Simulation summary

| compound | system | method | remark | d(Ru–C) at the transition state for the bond being cleaved [angstrom] | rigid-slab imaginary frequency at the first-order saddle point, given as a positive number [1/cm] | net Bader charge of the adsorbate at the transition state [e] | ZPE correction to the forward barrier [eV] |
|---|---|---|---|---|---|---|---|
| the reaction Ru(cyclo[C(CH(CH3)2)CHCHC(CH2)CHCH])(tmm)* → Ru(tmm)* + cyclo[C(CH(CH3)2)CHCHC(CH2)CHCH]* on Ru(0001) | tmm: trimethylenemethane | rev-vdW-DF2 | close to its periodic image, so may depend on the cell's size; the barrier may be too low, as DFT didn't follow the whole path | 3.27 | 53 | -0.89 | 0.11 |
| reaction Ru(acac)(CO)* → Ru(CO)* + acac* on Al-terminated RuAl(100) | acac: acetylacetonate | rev-vdW-DF2 | - | 3.29 | 28 | -2.94 | -0.02 |
| the reaction Ru(dmbd)(CO)2* → Ru(dmbd)(CO)* + CO* on Ru/Si-terminated CsCl-type RuSi(110) | dmbd: 2,3-dimethylbutadiene | rev-vdW-DF2 | - | 2.42 | 105 | -0.42 | -0.01 |